Calculations on chalcopyrite MgSiP2 (space group I-42d) with r²SCAN+rVV10 yield a bulk modulus of 80 GPa.
With r²SCAN, we obtain for Ba₂Pt (space group R3̄m) a bulk modulus of 15 GPa.
Calculations on Hg₄Se₃S (space group P4̄m2) with r²SCAN yield a bulk modulus of 49 GPa.
With r²SCAN+rVV10, we obtain for Pb₆Se₅ (space group C2/m) a bulk modulus of 41 GPa.